Formula & Space group & Theory & Remark & Formation enthalpy [eV atom⁻¹] \\
\hline
NbTa2W3 & P-3m1 & rev-vdW-DF2 & doubtful: it includes the strain energy of another functional's geometry & -0.06 \\
SrPt2ZnIn & I-4m2 & PBEsol+SOC & doubtful: it includes the strain energy of another functional's geometry & -0.60 \\
Na3IF2 & P-3m1 & r2SCAN meta-GGA & - & -2.29 \\
LiAlS2 & R-3m & HSE06 hybrid DFT & - & -1.34 \\
ordered Cd0.6Hg0.4Te & I-4m2 & DFT (PBEsol) & - & -0.28 \\
CdGaAsS & R3m & rSCAN & doubtful: it includes the strain energy of another functional's geometry & -0.63 \\
TaNb5Si2 & P-4m2 & AM05 & - & -0.43 \\
Ti4PdAg & Cmmm & OFR2 & - & -0.24 \\